We ran DFT-PBEsol on the niobium ruthenium silicide NbRuSi2 (space group P4/nmm, #129) and found that its K0 is 174 GPa. We ran DFT-PBEsol on the barium platinum telluride BaPtTe (space group P63/mmc, #194) and found that its K0 is 65 GPa. When intermetallic Zr4TiCu (space group P4/mmm, #123) is calculated with DFT-PBEsol, the K0 is 107 GPa. We ran DFT-PBEsol on intermetallic SrMgAg2Zn2 (space group P-3m1, #164) and found that its K0 is 54 GPa.